With DFT (PBE), we obtain for a (010)-oriented orthorhombic LaO4Ta surface (t_film = 22.5 Å) an electron affinity (EA) of 2.8 eV.
Calculations on the (100) surface of LiCuBr2 (Pmn21) (8.0 Å film) with DFT (PBEsol) yield an ionisation energy of 5.2 eV.